Computed values

## ordered In0.5Ga0.5As, As knock-on, CuAu-ordered zinc blende structure, bonded to 2 Ga and 2 In, 144-atom cell at 0 K, kicked along [1 -0.15 -0.7], 42° from pointing at a bonded neighbour, on a line that passes 1.1 Å from the As atom 4.2 Å ahead, one trajectory after a recoil of 15.7 eV
HSE06 on r2SCAN geometries results
remark: not checked against measurements
potential energy over the perfect crystal's (at the trajectory's highest frame): 12.56 eV

## nonpolar o-phase (Pbcn) Hf0.5Zr0.5O2 (100) film with 6 layers of metal ions and vacuum on both sides, indexed using lattice parameters 4.9, 5.7 and 5.2 Å, Hf planes alternating with Zr planes, 1 O-to-NH exchange(s) per 30 Å² on each of the two surfaces
r2SCAN+rVV10 results
remark: not checked against measurements; it may have no barrier to the lower form; only metastable
spacing between cation layers 1 and 2 (counted from the surface, mean of both faces): 2.231 Å
spacing between cation layers 2 and 3 (counted from the surface, mean of both faces): 2.519 Å
spacing between cation layers 3 and 4 (counted from the surface, mean of both faces): 2.454 Å

## tetragonal titanium aluminum nitride (TiAlN2) in I41/amd, Pd_i, atomically ordered alloy
RPBE on r2SCAN geometries results
remark: not checked against measurements
solution energy (against bulk Pd): 8.40 eV

## H/Si0.25Ge0.75(001)-(2×1) (covered except at the reacting site), gain peak (mostly the antisymmetric stretch of H bonded to B and Si) in the infrared difference spectrum (after less before, reacting groups only, field normal to the surface, 20 cm-1 line width) of the step B2H6(g) → BH3* + BH3(g) (at the two atoms of one dimer (bare Si and bare Si)), A_cell = 2.5 nm²
r2SCAN+rVV10 results
remark: not checked against measurements; the product may have lower forms
infrared intensity gained (per cell, as that of one line of the same height): 2.6 km/mol

## aqueous [WO2(C6H4O2)2]²⁻ ion, distorted octahedral, singlet, ligand bound by 4 phenolic O; ligand, in any protonation state: catecholate
B3LYP-D4/C-PCM with no outer waters results
shortest bond length from W to the ligand's phenolic O: 2.002 Å
longest bond length from W to the ligand's phenolic O: 2.148 Å
bond length from W to oxo: 1.765 Å

## transition state of the gas-phase protolysis Ti(N(CH3)2)3Cp + N2H4 → Ti(N(CH3)2)2(NH2NH)Cp + HN(CH3)2, on the S = 0 spin surface
ωB97X-D3(BJ) results
magnitude of the imaginary frequency: 1173 cm-1
total Hirshfeld charge on the first reactant's atoms: 0.00 e

## polar Pca2_1 HfO2(001) slab between the Ti faces of two TiN(111) electrodes shorted together, 8 cation planes thick, rock-salt TiN strained to fit the film, abrupt single-domain model, polarization counted from cubic fluorite, with 1/2 F added for each outermost cation at its top interface, polarized toward the top interface
TASK on r2SCAN+rVV10 geometries results
remark: not checked against measurements
shift of the top interface's electron barrier from the stoichiometric interface's: -0.55 eV

## amorphous InGaZnO_x (In/Ga/Zn molar ratio 5/1/6), In atom (bonded to 4 O; to 5 O without the defect; 2.35 Å from the defect) at an O vacancy (charge 0; the missing O was bonded to 3 In and 1 Zn; nearest metals Zn at 1.6 Å, In at 2.1 Å, In at 2.3 Å, In at 2.8 Å and In at 2.9 Å)
r²SCAN results
remark: not checked against measurements; a learned potential made the glass; with the core hole its sign may differ
initial-state In 1s binding-energy shift (relative to its element's mean in the defect-free film): 0.28 eV
initial-state In 1s binding-energy shift (relative to the same atom without the defect): 0.32 eV

## monoclinic zirconium(IV) oxide, Nb_Zr, charge 0, spin 1/2, about C1 symmetry, nucleus: O with 3 Zr at 2.16 to 2.28 Å and 1 Nb at 2.17 Å, 2.17 Å from the atom with the most spin
r2SCAN on HSE06 geometries results
remark: in a test radical the isotropic part was over 25% off the all-electron value
isotropic ¹⁷O hyperfine coupling a: -1.58 MHz
axial ¹⁷O hyperfine coupling b (A∥ = a + 2b): -3.67 MHz

## a-InGaZnO4 (6.9 OH/nm²), C atom (bonded to 3 H and C; one of 4 alike) of intact adsorbed SiH2(NEt2)2, coverage = 0.43/nm2
HSE06 ΔSCF on r2SCAN+rVV10 geometries results
remark: its lab check passed, but had no case like this; one small patch, and a learned potential made the glass; the surface is metastable, as it has a lower form; at best metastable, as a reacted form is lower; a bond of the surface opens
core-level C 1s binding energy (from the vacuum level of the adsorbate-free surface, calibrated to one measured line): 289.48 eV

## antipolar orthorhombic (Pbca) HfO2 doped with 6.25 cat.% Sr, charge-compensated by oxygen vacancies on 3.12% of the O sites, -2% biaxial strain relative to the polar phase's (001) plane, lowest-energy orientation for this phase, one Hf30Sr2O62 SQS cell
LDA results
remark: not checked against measurements
shortest edge of the pseudocubic cell: 4.881 Å
middle edge of the pseudocubic cell: 5.102 Å
longest edge of the pseudocubic cell: 5.203 Å

## a shorted capacitor of polar (Pca21) ZrO2 (111) between Ru(0001) electrodes, 6 cation planes thick, hcp Ru strained to fit the film, abrupt single-domain model, polarization counted from cubic fluorite, with 1/2 N added for each outermost cation at its top interface, polarized away from the top interface, at the interface that the polarization points away from
r2SCAN+rVV10 results
remark: not checked against measurements
distance from the film's outermost cations to the electrode's first plane: 3.09 Å
buckling of the electrode's first plane: 0.28 Å
Bader charge of the nearer half of the electrode: 5.14 e/nm²
mean Bader charge of the film's outermost N: -1.01 e
mean Bader charge of the film's outermost O: -1.25 e
greatest height of the film's N beyond its outermost cations: 2.10 Å